Ta<sub>5</sub>Nb<sub>3</sub>N<sub>12</sub> [Pm] / r2SCAN+SOC (remark: doubtful: it includes the strain energy of another functional's geometry) / excess enthalpy over a mechanical mixture of Pnma Ta<sub>2</sub>N<sub>3</sub> and Pnma Nb<sub>2</sub>N<sub>3</sub>: -7.696 meV/atom